A sheet of Ca2FeO3Br in P4/nmm (1 layer) was studied in rVV10 (remark: not the ground state), where its cleaving energy equals 0.35 J/m².
A two-dimensional structure of Cd2SnBr6 in C2/m, No. 12 (1 ML) was studied in r2SCAN+D3(BJ), where its cleaving energy equals 0.18 J/m².
Within DFT-LDA, a two-dimensional structure of 1T-NbTe2 (2 ML) is found to have a cleaving energy of 0.29 J/m².
Within r2SCAN+D3(BJ), a sheet of InSbTe3 in Pnma (3 layers) is found to have a cleaving energy of 0.25 J/m².
A two-dimensional structure of Sn2PtS6 in R-3, No. 148 (1 ML) was studied in rev-vdW-DF2, where its cleaving energy equals 0.29 J/m².
Within rVV10, a two-dimensional structure of CdZn2Se3 in P2_1/m, No. 11 (2 ML) is found to have a cleaving energy of 0.43 J/m².
Within DFT-LDA, a sheet of As2Se3 in P-3m1 (1 layer) is found to have a cleaving energy of 0.22 J/m².
A sheet of BaSe2O5 in C2/c (2 layers) was studied in HSE06+D3, where its cleaving energy equals 0.25 J/m².
Within rVV10, a two-dimensional structure of CuSe2Cl in P2_1/c, No. 14 (3 ML) is found to have a cleaving energy of 0.38 J/m².
Within PET-OMat-S+D3(BJ) (machine-learned potential), a two-dimensional structure of AuPS2 in Pm, No. 6 (2 ML) is found to have a cleaving energy of 0.45 J/m².
Within r2SCAN+D3(BJ), a two-dimensional structure of VTe2 in R3m, No. 160 (4 ML) is found to have a cleaving energy of 0.42 J/m².
Within r2SCAN+rVV10, a two-dimensional structure of PbClI in P3m1, No. 156 (3 ML) is found to have a cleaving energy of 0.18 J/m².
Within r2SCAN+D3(BJ), a sheet of VNICl3 in P-1 (2 layers) is found to have a cleaving energy of 0.20 J/m².
Within rVV10, a sheet of Ta5Te2 in I4/mmm (2 layers) is found to have a cleaving energy of 0.59 J/m².
A sheet of SrS2O6 in R3 (1 layer) was studied in SevenNet-0+D3(BJ) (machine-learned potential), where its cleaving energy equals 0.10 J/m².
Within SevenNet-l3i5+D3(BJ) (machine-learned potential), a two-dimensional structure of TiP2O6F2 in P-3, No. 147 (2 ML) is found to have a cleaving energy of 0.28 J/m².
Within r2SCAN+rVV10, a sheet of MnCo2Se6 in C2/m (1 layer) is found to have a cleaving energy of 0.47 J/m².
Within rev-vdW-DF2, a sheet of WMoS2Se2 in Pmc21 (2 layers) is found to have a cleaving energy of 0.36 J/m².
A two-dimensional structure of Li2SeI6 in R-3, No. 148 (3 ML) was studied in MACE-MPA-0+D3(BJ) (machine-learned potential), where its cleaving energy equals 0.22 J/m².
A two-dimensional structure of γ′-GaSe (3 ML) was studied in PET-OMAD-S+D3(BJ) (machine-learned potential), where its cleaving energy equals 0.50 J/m².
A two-dimensional structure of Fe3GeTe2 in P6_3/mmc, No. 194 (2 ML) was studied in r2SCAN+D3(BJ), where its cleaving energy equals 0.46 J/m².
A two-dimensional structure of ZrSnS4 in Cm, No. 8 (2 ML) was studied in rVV10, where its cleaving energy equals 0.36 J/m².
A two-dimensional structure of ZrSe2 in R-3m, No. 166 (4 ML) was studied in r2SCAN+D3(BJ)-ATM, where its cleaving energy equals 0.27 J/m².
Within r2SCAN+D3(BJ), a sheet of Ni3GeTe2 in P63/mmc (2 layers) is found to have a cleaving energy of 0.58 J/m².